Simulation summary

Crystal	Symmetry	Method	Result
orthorhombic Ba7S5Se	Cmcm, orthorhombic	r2SCAN+rVV10	energy above hull 50 meV/atom; cohesive energy 4.79 eV/atom; states at Fermi level 0.27 per eV per atom; unenhanced Sommerfeld coefficient 8.5 mJ/(mol K²); density 4.46 g/cm³
tetragonal BaGaIrMg2	P4/mmm, tetragonal	DFT-r2SCAN	energy above hull 0.0 meV/atom; cohesive energy 3.54 eV/atom; states at Fermi level 0.26 per eV per atom; unenhanced Sommerfeld coefficient 3.10 mJ/(mol K²); formation energy with spin-orbit coupling -0.450 eV/atom
rhombohedral CoMn3Ti2	R-3m, rhombohedral	DFT-r2SCAN	energy above hull 34 meV/atom
ZnIn6Sn	C2/m	DFT-r2SCAN	energy above hull 92 meV/atom
monoclinic Mn8Nb3Zn	Cm, monoclinic	DFT-r2SCAN	energy above hull 104 meV/atom
trigonal CaIn6Sn2	P-3m1, trigonal	DFT-r2SCAN	energy above hull 65 meV/atom
orthorhombic Bi2GaIn8	Immm, orthorhombic	DFT-r2SCAN	energy above hull 74 meV/atom
Na3Mg2NpSe6	C2/m	DFT-r2SCAN	energy above hull 32 meV/atom
TaVAl	Amm2	DFT-r2SCAN	energy above hull 61 meV/atom
hexagonal InRb6S4	P63mc, hexagonal	r2SCAN+rVV10	energy above hull 24 meV/atom; cohesive energy 3.00 eV/atom; density 3.32 g/cm³
Ca2FeMoO6	P21/c	r2SCAN+U	energy above hull 4 meV/atom
triclinic AgFeO4	P-1, triclinic	r2SCAN+U	energy above hull 170 meV/atom; density 5.29 g/cm³
monoclinic As2Ba6Pd	C2/m, monoclinic	r2SCAN+rVV10	energy above hull 62 meV/atom; cohesive energy 3.50 eV/atom; states at Fermi level 0.27 per eV per atom; unenhanced Sommerfeld coefficient 5.85 mJ/(mol K²); density 4.05 g/cm³
Cs3Ge2H4	C2/c	r2SCAN+rVV10	energy above hull 81 meV/atom; cohesive energy 2.39 eV/atom; density 3.08 g/cm³
monoclinic Ca3NS	C2/c, monoclinic	DFT-r2SCAN	energy above hull 79 meV/atom; cohesive energy 4.24 eV/atom; density 2.37 g/cm³
triclinic CoCs2O12Pu3	P-1, triclinic	r2SCAN+U	energy above hull 85 meV/atom; density 6.62 g/cm³
triclinic Br10La6Rh	P-1, triclinic	r2SCAN+rVV10	energy above hull 38 meV/atom; cohesive energy 4.62 eV/atom; density 4.82 g/cm³
orthorhombic Er3Pt	Pnma, orthorhombic	DFT-r2SCAN	energy above hull 6 meV/atom
cubic samarium nitride (SmN)	Fm-3m, cubic	DFT-r2SCAN	energy above hull 0.0 meV/atom
monoclinic GaIn6Sn2	C2/m, monoclinic	DFT-r2SCAN	energy above hull 87 meV/atom
orthorhombic Cr5NiRh6	Immm, orthorhombic	DFT-r2SCAN	energy above hull 15 meV/atom
Sm4Pd4Si3	C2/c	DFT-r2SCAN	energy above hull 49 meV/atom
orthorhombic FeMn3Nb4	Pmmm, orthorhombic	DFT-r2SCAN	energy above hull 86 meV/atom
(O2)FeF6	P-1	r2SCAN+rVV10	energy above hull 0.0 meV/atom; cohesive energy 3.19 eV/atom; density 3.15 g/cm³